low quartz (silicon(IV) oxide), Na_i–Ge_Si pair, total spin moment of 1 μB in the 0 charge state and 0 μB in the -1 charge state, with a metastable structure in the -1 charge state; DD-r2SCAN (remark: one charge is never the lowest (negative U); such barriers missed their lab check, and real ones can be far lower); classical capture barrier from the configuration-coordinate curves (electron capture at charge 0): 0.25 eV; Marcus capture barrier (electron capture at charge 0): 0.19 eV
clean monoclinic HfO2(-111) surface, one impact of a neutral 25 eV Br atom, 0° incidence, aim 0.1 Å from the highest Hf atom, line of flight 1.69 Å from O at 0 Å and 0.10 Å from Hf at −0.9 Å relative to the top, T_slab = 0 K, at F_max on the projectile; r2SCAN molecular dynamics (remark: the total energy wasn't well conserved; one trajectory, not a mean); kinetic energy of the projectile: 1.70 eV